We ran r2SCAN+rVV10 on initially bare α-Al2O3(1-102), after replacing 6.6 O per nm² by S (1.22 nm² cell) (remark: a rebuilt layer, which a real surface needn't reach) and found that its highest occupied level of the slab's upper half (relative to vacuum) is -6.56 eV and its lowest unoccupied level of the slab's upper half (relative to vacuum) is -3.32 eV.
When initially bare GaN(10-10), after replacing 2 N by 3 O at 6.1 places per nm² (0.99 nm² cell) is calculated with r2SCAN+rVV10, the highest occupied level of the slab's upper half (relative to vacuum) is -8.20 eV and the lowest unoccupied level of the slab's upper half (relative to vacuum) is -5.83 eV.
We ran HSE06//r2SCAN+rVV10 on initially bare α-MoO3(010), after adsorbing 3.1 HBr per nm² (1.29 nm² cell) (remark: a rebuilt layer, which a real surface needn't reach; the slab may be too thin) and found that its highest occupied level of the slab's upper half (relative to vacuum) is -7.20 eV and its lowest unoccupied level of the slab's upper half (relative to vacuum) is -6.21 eV.
When Ge(100)-(2×1), with one OH and one H on each dimer, and every OH on the same side of the row, after replacing 2.3 OH per nm² by Cl (1.28 nm² cell) is calculated with HSE06//r2SCAN+rVV10 (remark: r2SCAN+rVV10 missed its lab check on level shifts), the highest occupied level of the slab's upper half (relative to vacuum) is -5.97 eV and the lowest unoccupied level of the slab's upper half (relative to vacuum) is -4.20 eV.
When initially bare GaAs(110), after adsorbing 8.9 Br per nm² (1.35 nm² cell) is calculated with HSE06//r2SCAN+rVV10 (remark: a rebuilt layer, which a real surface needn't reach; r2SCAN+rVV10 missed its lab check on level shifts), the highest occupied level of the slab's upper half (relative to vacuum) is -6.66 eV and the lowest unoccupied level of the slab's upper half (relative to vacuum) is -4.30 eV.
When initially bare 4H-SiC(11-20), after adsorbing 7.5 HF per nm² (1.07 nm² cell) is calculated with r2SCAN+rVV10 (remark: this method missed its lab check on level shifts), the highest occupied level of the slab's upper half (relative to vacuum) is -6.82 eV and the lowest unoccupied level of the slab's upper half (relative to vacuum) is -3.36 eV.
When the clean p(2×2)-reconstructed Si(100) surface with asymmetric (buckled) dimers after uptake of 10.2 I atoms/nm² (1.18 nm² cell) is calculated with r2SCAN+rVV10 (remark: a rebuilt layer, which a real surface needn't reach; this method missed its lab check on level shifts), the highest occupied level of the slab's upper half (relative to vacuum) is -5.79 eV and the lowest unoccupied level of the slab's upper half (relative to vacuum) is -4.33 eV.
We ran r2SCAN+rVV10 on β-Si3N4(10-10) with 4.5 NH2 and 4.5 NH per nm², after replacing 4.5 NH2 per nm² by F (1.32 nm² cell) and found that its highest occupied level of the slab's upper half (relative to vacuum) is -6.34 eV and its lowest unoccupied level of the slab's upper half (relative to vacuum) is -1.63 eV.